Simulation summary

| Compound | Case | Theory | Remark | Energy of the transition state relative to the gas-phase reactant [eV] |
|---|---|---|---|---|
| (CH3)2NNH2* dissociating to N(CH3)2* + NH2* on Mo(110) carrying 2.3 preadsorbed (EtCp) per square nanometre | supercell area of 1.75 nm² | optB88-vdW//rev-vdW-DF2 | the same calculation in rev-vdW-DF2 missed its lab check on clean surfaces' barriers; any barrier to entering the layer is left out | -0.61 |